Simulation summary

TiSnSe4 (space group P3m1), neutral missing Se atom (v_Se) (site 2 of 4), 24-atom supercell, elemental reference states; r2SCAN meta-GGA (remark: doubtful: it includes the strain energy of another functional's geometry); E_form 1.63 eV
HfSSe (space group P3m1), neutral missing S atom (v_S), (0001) biaxial strain ε = +1%, 27-atom cell, relative to the pure elements; PET-MAD-S 1.6+D3(BJ) (machine-learned potential); E_form 4.03 eV
(110)-oriented Ru2PtNi surface (space group P4mm), 7.6 Å thick; DFT (PBEsol); calculated E_gap 0.00 eV
ordered In0.5Ga0.5N (space group P3m1), O replacing N (O_N) (next to 1 Ga and 3 In), ε_biaxial = +0.75%, strain plane (0001) in the ordered-cell basis, doping level 1/18; DFT-LDA; substitution energy -2.10 eV
ordered InTe0.25Se0.25S0.5 (space group Cm), nanosheet, N = 2 layers; rev-vdW-DF2 (remark: doubtful); electron affinity 4.63 eV
Ni2GeSi (space group P21/m), (001) surface, 17.0 Å film; DFT-LDA (remark: doubtful: it includes the strain energy of another functional's geometry); E_surf 1.74 J m-2
Be3Mg (space group P-6m2); PET-OMAD-S (machine-learned potential); Voigt–Reuss–Hill shear modulus 62.34 GPa; E_Hill 146.3 GPa; c11 137.2 GPa; c12 44.98 GPa; c13 33.70 GPa; c33 175.7 GPa
Pt3Au (space group C2/c), (001) surface, 4.6 Å film; DFT (PBE) (remark: doubtful); electronic DOS in a window of about ±0.2 eV centered on the Fermi energy 1.423 states/eV per atom
iron diantimonide (FeSb2) (space group Pnnm), (010) slab, 12.9 Å thick; r2SCAN meta-GGA (remark: doubtful); E_surf 1.10 J m-2
ordered Sn0.5Ge0.25Si0.25 (space group P3m1), neutral Ge-on-Si antisite (Ge_Si), 36-atom supercell; DFT-LDA; electronic DOS in a window of about ±0.4 eV centered on the Fermi energy 0.254 states/eV per atom
ordered Al0.4In0.4Ga0.2As (space group Pm); SCAN (remark: doubtful: it includes the strain energy of another functional's geometry); enthalpy of formation -0.43 eV per atom
GaAl4P5 (space group Imm2), (100) surface, 7.8 Å film; r2SCAN meta-GGA; electron affinity 4.19 eV
ordered Hf0.5Ti0.5O2 (space group Pc); HSE06 hybrid DFT; calculated E_gap 4.49 eV; vs observed: Hf0.5Ti0.5O2 (orthorhombic, Pbcn): optical gap 3.42 eV (film, annealed, indirect allowed transition, XPS Hf:Ti 0.38:0.62, optical absorption)
Na2Au (space group I4/mcm), Ag replacing Na (Ag_Na), 1-in-16 replacement; DFT-LDA; lattice parameter along the a axis 7.048 angstrom; c-axis length 5.444 angstrom; ⟨d⟩ from the doped site to its 15 NNs 3.332 angstrom; atomic volume change ΔΩ/Ω_0 -2.693 %
ordered Sn0.5Ge0.5S0.25Se0.75 (space group Pm), nanosheet, layer count 1; PET-MAD-S 1.6 (machine-learned potential) (remark: doubtful: it includes the strain energy of another functional's geometry); enthalpy of formation -0.28 eV per atom
In5GaSe6 (space group Cm); r2SCAN+D4; calculated lowest direct bandgap 0.880 eV